Relaxed structures from a DFT study of these cases:
- bulk polar (Pca21) Hf0.5Zr0.5O2; ordered alloy, stress-free
- bulk bcc W; stress-free
- a shorted capacitor of polar (Pca21) Hf0.5Zr0.5O2 (001) between W(110) electrodes; 8 cation planes thick, ordered alloy, bcc W strained to fit the film, abrupt single-domain model

They can include metastable forms, forms that only their symmetry keeps from distorting, and reference structures, such as a clean host or a free molecule. Many lattices were held, and may come from another functional. Learned potentials proposed many of the starting structures, and made any amorphous part.

A periodic stack of film and electrode (24 Hf, 11 Mo, 96 O, 44 W and 24 Zr atoms), relaxed in r2SCAN+rVV10 with its third lattice vector free:
199
Lattice="5.2453 0 0 0.0046 15.1053 0 -1.9227 1.7585 31.7043" pbc="T T T"
Hf 5.107 10.028 0.048
O 0.767 6.61 0.579
O 3.393 11.004 0.628
O 3.379 0.942 0.656
O 0.759 1.551 0.744
O 3.453 5.981 0.769
O 0.827 11.615 0.805
O 1.409 8.981 1.08
O 4.014 13.608 1.131
O 4.005 3.528 1.164
O 1.361 4.034 1.164
O 4.042 8.618 1.172
O 1.374 14.094 1.153
Hf 0.156 7.597 2.423
Zr 2.752 10.019 2.443
Zr 2.777 15.056 2.446
Hf 0.16 2.606 2.464
Zr 2.788 4.92 2.493
Hf 0.163 12.708 2.47
O 1.917 6.652 3.12
O 4.544 0.923 3.19
O 1.92 1.636 3.182
O 4.554 5.95 3.208
O 4.525 11.006 3.158
O 1.9 11.692 3.214
O 3.858 3.573 3.728
O 1.209 3.976 3.724
O 3.82 8.637 3.681
O 1.171 8.997 3.651
O 3.84 13.669 3.704
O 1.206 14.06 3.719
Zr 2.444 2.592 5.016
Hf -0.173 4.935 5.007
Zr 2.452 7.628 4.964
Hf -0.177 9.986 4.958
Zr 2.448 12.682 5.008
Hf -0.18 15.018 4.996
O 3.306 0.879 5.689
O 0.674 1.607 5.706
O 3.302 5.912 5.659
O 0.683 6.643 5.678
O 3.323 10.966 5.671
O 0.686 11.672 5.716
O 4.03 8.612 6.217
O 1.387 9.012 6.205
O 4.018 3.567 6.261
O 1.372 3.972 6.256
O 4.026 13.643 6.26
O 1.378 14.049 6.267
Hf 0.16 2.605 7.531
Zr 2.784 4.95 7.524
Hf 0.163 7.646 7.489
Zr 2.781 9.997 7.5
Hf 0.171 12.69 7.529
Zr 2.793 15.025 7.544
O 4.56 0.896 8.227
O 1.933 1.645 8.189
O 4.56 5.939 8.191
O 1.933 6.684 8.16
O 4.549 10.991 8.219
O 1.92 11.703 8.23
O 3.853 8.623 8.747
O 1.21 9.021 8.746
O 3.857 3.574 8.783
O 1.215 3.984 8.781
O 3.864 13.643 8.802
O 1.219 14.052 8.816
Hf -0.185 4.936 10.035
Zr 2.453 7.628 10.016
Hf -0.162 9.988 10.012
Zr 2.439 2.6 10.062
Zr 2.45 12.695 10.083
Hf -0.181 15.013 10.075
O 3.278 0.852 10.702
O 0.65 1.639 10.703
O 3.287 5.902 10.676
O 0.652 6.674 10.669
O 3.332 10.97 10.729
O 0.693 11.666 10.806
O 4.003 3.566 11.307
O 1.354 3.995 11.304
O 4.029 8.629 11.267
O 1.384 9.016 11.278
O 4.021 13.63 11.348
O 1.372 14.058 11.366
Hf 0.159 7.631 12.507
Zr 2.78 10.001 12.529
Hf 0.167 2.618 12.57
Zr 2.791 4.938 12.572
Hf 0.192 12.699 12.613
Zr 2.809 15.062 12.616
O 1.974 1.716 13.134
O 1.945 6.713 13.117
O -0.616 0.84 13.173
O -0.663 5.913 13.171
O 1.971 11.73 13.265
O -0.721 11.018 13.393
O 3.877 3.543 13.834
O 1.226 4.016 13.837
O 3.855 8.618 13.775
O 1.219 9.021 13.818
O 3.926 13.633 13.884
O 1.264 14.067 13.937
Zr 2.407 7.559 15.036
Zr 2.393 2.66 15.112
Hf -0.226 4.941 15.075
Hf -0.184 9.874 15.053
Zr 2.494 12.75 15.129
Hf -0.209 15.077 15.125
O 3.187 5.804 15.533
O 3.183 15.928 15.485
O 0.588 1.723 15.56
O 0.587 6.703 15.677
O 0.966 11.493 15.714
O 3.864 8.583 16.247
O 3.753 11.243 16.24
O 3.929 3.552 16.39
O 1.216 4.077 16.402
O 1.327 8.979 16.415
O 3.932 13.742 16.45
O 1.276 13.935 16.514
Hf 0.019 12.436 17.31
Hf 0.13 2.647 17.581
Hf 0.083 7.681 17.563
Zr 2.754 9.926 17.621
Zr 2.744 15.195 17.587
Zr 2.763 4.812 17.665
O 2.063 1.99 17.802
O -0.575 15.884 17.862
O 3.995 6.305 18.034
O 1.608 11.466 18.299
O 1.379 6.299 18.416
O -0.581 9.565 18.39
Mo 2.043 2.242 19.963
Mo 0.594 10.434 20.011
Mo -0.46 15.851 20.002
Mo -0.912 3.568 20.143
Mo 1.406 4.926 20.119
Mo 1.277 7.656 20.142
Mo 2.865 11.95 20.053
Mo 3.974 6.296 20.164
Mo 3.563 9.004 20.171
Mo -0.032 13.222 20.22
Mo 2.435 14.545 20.249
W 3.434 1.512 22.265
W 0.586 2.846 22.251
W 2.944 4.227 22.276
W 0.111 5.625 22.277
W 2.504 6.991 22.288
W -0.333 8.384 22.287
W 2.022 9.77 22.255
W -0.851 11.106 22.258
W 1.519 12.47 22.285
W -1.331 13.864 22.304
W 1.038 15.269 22.31
W 2.01 2.185 24.48
W -0.848 3.551 24.465
W 1.531 4.921 24.465
W -1.321 6.312 24.477
W 1.058 7.686 24.489
W 3.443 9.045 24.485
W 0.586 10.424 24.48
W 2.975 11.804 24.479
W 0.099 13.173 24.504
W 2.475 14.551 24.507
W -0.381 15.919 24.483
W 3.425 1.498 26.73
W 0.561 2.854 26.671
W 2.98 4.236 26.657
W 0.107 5.605 26.657
W 2.474 6.99 26.69
W -0.378 8.372 26.709
W 2.008 9.704 26.724
W -0.859 11.08 26.688
W 1.524 12.462 26.697
W -1.321 13.887 26.732
W 1.057 15.237 26.729
W 1.498 4.837 28.745
W 1.961 2.266 28.821
W -1.273 6.338 28.751
W 3.024 11.809 28.814
W 0.201 13.116 28.76
W -0.942 3.545 28.929
W 1.061 7.587 28.94
W 0.528 10.283 28.915
W -0.392 16.027 28.933
W 3.341 8.905 28.958
W 2.484 14.442 28.979
O -0.559 11.746 30.175
O 2.279 10.487 30.274
O 1.433 15.971 30.296
O -1.242 5.111 30.443
O 1.355 6.001 30.469
O -1.344 15.144 30.538
Zr 0.481 4.369 31.63
Hf 3.111 6.672 31.613
Zr 0.505 14.426 31.614
Zr 0.614 9.293 31.682
Hf 3.14 16.808 31.66

A periodic stack of film and electrode (24 Hf, 11 Mo, 96 O, 44 W and 24 Zr atoms), relaxed in r2SCAN+rVV10 with its third lattice vector free:
199
Lattice="5.2453 0 0 0.0046 15.1053 0 -0.3134 3.5818 31.7378" pbc="T T T"
Hf 5.12 10.017 0.062
O 3.396 0.941 0.642
O 0.785 6.612 0.573
O 3.402 10.999 0.631
O 0.766 1.543 0.722
O 3.462 5.986 0.765
O 0.825 11.621 0.805
O 1.431 8.98 1.093
O 4.026 13.601 1.14
O 4.017 3.531 1.172
O 1.374 4.03 1.175
O 4.064 8.615 1.2
O 1.385 14.093 1.154
Hf 0.185 7.594 2.442
Hf 0.179 2.6 2.468
Zr 2.807 4.925 2.508
Zr 2.78 10.012 2.466
Hf 0.182 12.7 2.489
Zr 2.797 15.059 2.453
O 1.942 6.656 3.131
O 4.567 0.914 3.176
O 1.944 1.645 3.167
O 4.581 5.94 3.202
O 4.551 10.991 3.161
O 1.93 11.701 3.198
O 3.882 3.569 3.731
O 1.23 3.977 3.729
O 3.85 8.623 3.704
O 1.201 9.001 3.669
O 3.863 13.664 3.704
O 1.231 14.066 3.714
Zr 2.463 2.597 5.025
Hf 5.094 4.936 5.018
Zr 2.469 7.632 4.993
Hf 5.082 9.975 4.981
Zr 2.469 12.676 5.014
Hf 5.086 15.015 4.999
O 3.32 0.874 5.667
O 0.688 1.616 5.691
O 3.319 5.909 5.658
O 0.699 6.648 5.689
O 3.331 10.948 5.665
O 0.69 11.682 5.684
O 4.04 8.601 6.246
O 1.395 9.017 6.232
O 4.033 3.569 6.263
O 1.39 3.98 6.262
O 4.04 13.639 6.251
O 1.39 14.051 6.25
Hf 0.18 2.614 7.534
Zr 2.803 4.962 7.539
Hf 0.189 7.654 7.524
Zr 2.811 9.986 7.528
Hf 0.183 12.676 7.523
Zr 2.805 15.02 7.533
O 1.954 1.652 8.174
O 4.586 5.939 8.198
O 1.955 6.691 8.184
O 4.58 10.966 8.209
O 1.958 11.718 8.168
O 4.582 16.004 8.204
O 3.882 3.58 8.785
O 1.236 3.991 8.785
O 3.887 8.605 8.786
O 1.242 9.028 8.788
O 3.883 13.641 8.778
O 1.238 14.054 8.778
Hf 5.088 15.005 10.043
Zr 2.467 2.604 10.052
Hf 5.088 4.952 10.051
Zr 2.466 7.646 10.072
Hf 5.083 9.968 10.06
Zr 2.467 12.661 10.054
O 0.678 1.629 10.701
O 3.307 5.9 10.684
O 0.684 6.672 10.723
O 3.309 10.923 10.696
O 0.677 11.7 10.698
O 3.313 15.968 10.689
O 4.026 3.571 11.308
O 1.387 3.987 11.303
O 4.029 8.592 11.33
O 1.381 9.027 11.341
O 4.032 13.63 11.304
O 1.384 14.051 11.303
Hf 0.182 2.611 12.545
Zr 2.807 4.963 12.578
Hf 0.2 7.652 12.594
Zr 2.824 9.989 12.604
Hf 0.188 12.668 12.561
Zr 2.811 15.008 12.566
O 1.954 1.653 13.175
O 4.625 5.888 13.182
O 1.993 6.724 13.188
O 4.629 10.916 13.195
O 1.99 11.758 13.154
O 4.595 15.986 13.204
O 3.898 3.546 13.844
O 1.252 3.981 13.821
O 3.892 13.619 13.827
O 1.241 14.066 13.834
O 3.922 8.578 13.872
O 1.276 9.042 13.909
Zr 2.45 2.545 15.064
Hf 5.076 4.906 15.051
Zr 2.465 7.658 15.13
Hf 5.076 9.981 15.116
Zr 2.427 12.709 15.082
Hf 5.056 15.012 15.071
O 3.318 5.881 15.602
O 0.667 6.682 15.637
O 3.265 10.928 15.568
O 0.66 11.735 15.616
O 3.251 15.903 15.633
O 0.641 16.726 15.728
O 1.358 3.886 16.347
O 3.958 3.596 16.42
O 3.958 8.681 16.417
O 3.993 13.602 16.381
O 1.285 14.12 16.404
O 1.318 8.965 16.558
Hf 0.037 7.516 17.529
Hf 0.137 2.641 17.571
Zr 2.717 4.944 17.571
Zr 2.776 10.151 17.554
Hf 0.192 12.705 17.57
Zr 2.843 14.843 17.654
O 4.762 10.827 17.926
O 2.145 12.081 17.88
O 0.779 5.681 17.999
O 3.358 6.824 18.023
O 4.144 16.288 18.089
O 1.502 16.373 18.477
W 0.744 5.369 19.997
W 3.221 6.83 20.044
W 4.917 10.831 19.986
W 2.147 12.302 19.978
W 1.35 2.665 20.146
W 4.085 16.389 20.137
W 3.669 4.013 20.174
W 4.469 13.639 20.169
W 1.557 14.999 20.163
W 0.279 8.175 20.305
W 2.604 9.52 20.301
W -0.201 3.344 22.311
W 2.176 4.731 22.296
W 4.556 6.081 22.324
W 1.689 7.419 22.342
W 1.197 10.264 22.346
W 3.576 11.601 22.321
W 0.71 12.933 22.301
W 3.084 14.321 22.318
W 0.247 15.71 22.331
W 2.637 17.064 22.342
W 4.065 8.851 22.357
W 3.593 4.023 24.517
W 0.73 5.384 24.516
W 3.124 6.774 24.513
W 0.256 8.161 24.521
W 2.617 9.532 24.541
W 5.002 10.903 24.542
W 2.162 12.284 24.53
W 4.547 13.649 24.527
W 1.674 15.01 24.542
W 4.062 16.386 24.549
W 1.216 17.762 24.522
W 2.15 4.699 26.703
W 4.56 6.086 26.693
W 1.681 7.452 26.706
W 0.702 12.936 26.732
W -0.244 3.34 26.768
W 4.051 8.841 26.75
W 1.197 10.227 26.756
W 3.574 11.557 26.762
W 3.091 14.313 26.75
W 0.255 15.732 26.763
W 2.624 17.08 26.758
Mo 3.08 6.653 28.776
Mo 0.34 8.196 28.787
Mo 1.768 14.971 28.804
Mo 3.556 4.11 28.851
Mo 4.598 13.643 28.853
Mo 0.644 5.383 28.963
Mo 2.673 9.423 28.987
Mo 4.882 10.744 29.011
Mo 2.119 12.153 28.957
Mo 4.024 16.283 29.007
Mo 1.217 17.922 28.963
O 1.009 13.603 30.218
O 3.831 12.327 30.346
O 3.071 17.786 30.345
O 0.386 6.953 30.48
O 2.984 7.829 30.504
O 0.329 16.93 30.537
Zr 2.105 6.207 31.68
Hf 4.737 8.484 31.662
Zr 2.254 11.138 31.726
Zr 2.127 16.254 31.68
Hf 4.759 18.597 31.691
